First-principles data

crystal & system & method & remark & result \\
\hline
Si–O bond cleavage in SiF$_3$-OSiH$_3$ (a cluster model of SiO$_2$) by HF in aqueous solution & associative attack at 1 molar etchant, with 4 more water molecules included explicitly & ωB97M-V/SMD//B3LYP-D4 & this method missed its lab check; no saddle was found, so a constrained structure stands in for it & electronic energy of the first transition state relative to the separated reactants (Si-F forms and H transfer) -26.5 kJ/mol \\
GeF$_3$-SnH$_3$ + HO$_2$⁻ reaction in aqueous solution (Ge–Sn bond oxidation, GeSn cluster model) & 3 additional explicit water molecules, 1 M etchant, stepwise oxidation & ωB97M-V/SMD//B3LYP-D4 & this method missed its lab check; no saddle was found, so a constrained structure stands in for it & electronic energy of the first transition state relative to the separated reactants (Ge-O forms) 5.0 kJ/mol; electronic energy of the second transition state relative to the separated reactants (Ge-O forms) -40.6 kJ/mol \\
aqueous cleavage of the Si-Si bond of Si(OSiH3)2(SiH3)-SiH3 (a cluster model of silicon under its native oxide) by F⁻ & associative attack at 1 molar etchant, with 3 more water molecules included explicitly & ωB97M-V/SMD//B3LYP-D4 & this method missed its lab check; no saddle was found, so a constrained structure stands in for it & electronic energy of the first transition state relative to the separated reactants (Si-F forms) -55.0 kJ/mol \\
Si–N bond cleavage by aqueous OH⁻ in the silicon nitride cluster model SiF$_3$-N(SiH$_3$)$_2$ & associative attack at 1 molar etchant, with 4 more water molecules included explicitly & ωB97M-V/SMD//B3LYP-D4 & this method missed its lab check; no saddle was found, so a constrained structure stands in for it & electronic energy of the first transition state relative to the separated reactants (Si-O forms) -26.8 kJ/mol \\
Br$_2$-induced oxidation in water of the Ga–N linkage in a GaCl$_2$(H$_2$O)–NH$_2$ cluster representing GaN & 3 additional explicit water molecules, 1 M etchant, stepwise oxidation & ωB97M-V/SMD//B3LYP-D4 & this method missed its lab check; no saddle was found, so a constrained structure stands in for it; includes the metal's uptake of water; the metal may hold too few waters & electronic energy of the first transition state relative to the separated reactants (N-Br forms) 40.8 kJ/mol \\
the aqueous cleavage of the Si-N bond of SiF3-NHSi(OH)3 (a cluster model of silicon nitride) by H3PO4 & 3 further explicit waters, etchant at 1 mol/L, associative path & ωB97M-V/SMD//B3LYP-D4 & this method missed its lab check; the vibrations don't confirm a saddle & electronic energy of the first transition state relative to the separated reactants (Si-O forms) -48.6 kJ/mol \\